Q: What does r2SCAN meta-GGA give for AlTi3N4 (Pm-3m)?
A: The unscreened intraband plasma energy is 6.71 eV, the lowest plasmon frequency is 13.04 eV, the Q_LSP (−ε′/ε″) at 633 nm is 2.5, the αs (opaque sample) is 32 %, the visible transmittance T_vis at a film thickness of 10 nm is 77 % and the avg. Im ε_inter for λ from 800 to 2500 nm is 6.8.

Q: What does r2SCAN meta-GGA give for ScZr3 (Imm2)?
A: The ε″ (interband, 3 eV) is 15 and the ε″ (interband, 5 eV) is 7.3.